First-principles data

According to r²SCAN, intrinsic part, bands filled at 300 K, BiSnAl in I4mm, #107 has a spin Hall conductivity in r2SCAN with the spin along its own flow of 674 ħ/e S/cm and a spin Hall conductivity in r2SCAN of 881 ħ/e S/cm.

According to PBEsol, La3V2N6 in I4/mmm has a resistivity at 300 K of a square wire 8 nm wide of 62.1 μΩ cm.

At the r²SCAN+rVV10 level, Rb2GeSe3 in C2/m, #12 shows a density of 3.96 g/cm³, an energy above competing phases of -24 meV/atom and a cohesive energy of 3.33 eV/atom.

At the r²SCAN, with independent particles level, C49 zirconium disilicide shows a film's extinction coefficient k at 193 nm of 2.95, a film's refractive index n at 193 nm of 1.70 and a thickness for an optical density of 3 at 193 nm of 36 nm.

According to r2SCAN, InPd2Ba in Pmmn, #59 has a density of 7.45 g/cm³, an energy above competing phases of -15 meV/atom, a cohesive energy of 3.86 eV/atom and a states at Fermi level of 0.34 per eV per atom.

At the r²SCAN+rVV10 level, diindium pentatelluride(I) shows a formation energy of -0.31 eV/atom. Experiment gives In2Te5 (phase not stated) a formation enthalpy of -191.7 kJ/mol.

According to r2SCAN, a (111)-oriented surface of InCo2Nd2 in Cmmm, #65 has a surface energy of 1.18 J/m2.

According to r²SCAN, from the Fermi surface, AgSbTe2 in R-3m has a mean plasma frequency of 2.39 eV.